DFT results

Compound, Symmetry, Case, Method, Remark, Result
Nb6FeSn2, P-62m, -, OFR2, -, average DOS within approximately ±0.2 eV of the Fermi level 0.760 states/eV per atom
HfLu2SrO6, R-3, on the lattice of SrLa2HfO6, HSE06, -, single-crystal elastic constant C33 172.4 GPa; single-crystal elastic constant C44 44.24 GPa; Poisson's ratio (Voigt–Reuss–Hill average) 0.220; vL (polycrystal) 4.695 km s⁻¹; aggregate shear-wave velocity VS 2.814 km s⁻¹; Debye temperature from elastic wave velocities 369.2 K
SnMgS2, P4/nmm, -, HSE06, -, "computed direct gap Eg,dir 1.399 eV; median optical transition energy E_med 4.404 eV"
ordered Ba0.5Ca0.5Pb2, Pnma, -, r2SCAN, -, distance from calcium to the furthest atom in its first coordination sphere 3.823 Å
WMoTi4Se2Te10, Cm, "-3% uniaxial strain along [010], other dimensions held", r2SCAN+rVV10, -, avg. NN distance rNN 2.642 Å; shortest bond length from Te to its first coordination sphere 2.718 Å; distance from tellurium to the furthest atom in its first coordination sphere 2.784 Å
GdScCu4, Pmma, -, HSE06, -, average DOS within approximately ±0.4 eV of the Fermi level 0.524 states/eV per atom; spin polarisation in the vicinity of the Fermi level 4.15 %; largest local spin magnetic moment μ_spin 7.167 Bohr magnetons
TlInF6, P3, -, HSE06, -, average volume per atom 16.7 Å³/atom
Ga2NiIr2Zr3Mg, Amm2, -, TPSS, doubtful: it includes the strain energy of another functional's geometry, formation energy -0.70 eV atom⁻¹